First-principles data

With r2SCAN + SOC, we obtain for electron transport in Ba2FO3Sc [I4mm, tetragonal] a Seebeck coefficient at 900 K (doping 1e+18 per cm³) of -566 μV/K, a Seebeck coefficient at 900 K (doping 1e+19 per cm³) of -369 μV/K, a Seebeck coefficient at 900 K (doping 1e+20 per cm³) of -183 μV/K and a Seebeck coefficient at 900 K (doping 1e+21 per cm³) of -81 μV/K. With r2SCAN+rVV10, we obtain for CuCd2GaTe4 [I-42m] a nearest neighbours (Cu–Te) of 2.59 Å, a nearest neighbours (Ga–Te) of 2.65 Å and a nearest neighbours (Cd–Te) of 2.80 Å. With r2SCAN + SOC, we obtain for Ba4Bi3NaO12 [Im-3m, cubic] (remark: The undoped crystal's own electrons and holes change the coefficient by 10 μV/K or more up to 10¹⁸ per cm³ at 900 K, and the second set's often at heavier doping and lower temperature too. Those values hang on the gap, and on giving electrons and holes the same relaxation time. r2SCAN usually makes a gap too narrow. HSE06 gives these bands a gap of 2.13 eV) a undoped Seebeck coefficient with scattering by density of states (900 K) of -596 μV/K. With r2SCAN+rVV10, we obtain for Ba3Sn2S7 [P21/c] an isochoric specific heat at 298 K of 0.318 J/(g K). Calculations on Sr3Fe2O4Cl2 [I4/mmm] (at 600 K) with r2SCAN+U yield a cubic forces at classical thermal displacements percent of harmonic of 23, a four phonon percent of heat carrying phonons scattering of 15 and a tunnelling percent of conductivity of 22. With r²SCAN, we obtain for MgAl2TeS6 [C2/c] a rms displacement along one axis at 298 K (Mg) of 0.114 Å, a rms displacement along one axis at 298 K (Al) of 0.097 Å, a rms displacement along one axis at 298 K (Te) of 0.100 Å and a rms displacement along one axis at 298 K (S) of 0.107 Å. With HSE06, we obtain for Y2Cu2O2TeSe [P4mm] an electronic permittivity of 6.94, a refractive index of 2.63, a birefringence of 0.192, a reflectance below the gap of 0.202 and an electronic polarisability of 22.2 Å³ per formula unit. Calculations on CuPbTm [P63mc, hexagonal] with r2SCAN + SOC (remark: The undoped crystal's own electrons and holes change the coefficient by 10 μV/K or more up to 10²⁰ per cm³ at 300 K, up to 10²¹ at 600 K and up to 10²¹ at 900 K, and the second set's often at heavier doping and lower temperature too. Those values, of which some even have their sign reversed, hang on the overlap, and on giving electrons and holes the same relaxation time. r2SCAN can close a real gap. In the DFT code and without spin-orbit coupling, HSE06 gives these bands no gap) yield a undoped conductivity over relaxation time (a, 300 K) of 110 ×10¹⁸ per Ω m s, a undoped conductivity over relaxation time (a, 600 K) of 110 ×10¹⁸ per Ω m s, a undoped conductivity over relaxation time (a, 900 K) of 110 ×10¹⁸ per Ω m s, a undoped conductivity over relaxation time (c, 300 K) of 38 ×10¹⁸ per Ω m s, a undoped conductivity over relaxation time (c, 600 K) of 39 ×10¹⁸ per Ω m s and a undoped conductivity over relaxation time (c, 900 K) of 41 ×10¹⁸ per Ω m s. Calculations on ordered Hg0.2Cd0.8S [R3m, rhombohedral] with r2SCAN+rVV10 and r2SCAN (remark: signs depend on the cell's orientation) yield a piezoelectric stress coefficient (e15) of -0.24 C/m², a piezoelectric stress coefficient (e22) of -0.36 C/m², a piezoelectric stress coefficient (e31) of -0.22 C/m² and a piezoelectric stress coefficient (e33) of 0.45 C/m². With r2SCAN+rVV10, we obtain for Ba2NiZrS5 [Cmc21] (remark: without LO-TO splitting) a highest zone-center phonon frequency of 333 cm-1. Calculations on holes in MoO2F2 [Pmc21] with HSE06 + SOC yield a Seebeck coefficient at 600 K (doping 1e+18 per cm³) of 692 μV/K, a Seebeck coefficient at 600 K (doping 1e+19 per cm³) of 494 μV/K, a Seebeck coefficient at 600 K (doping 1e+20 per cm³) of 295 μV/K and a Seebeck coefficient at 600 K (doping 1e+21 per cm³) of 101 μV/K. Calculations on Li3N [P6/mmm] with r²SCAN yield a formation energy of -0.4 eV/atom. Experimentally, it has a formation enthalpy of -164.6 kJ/mol (298 K).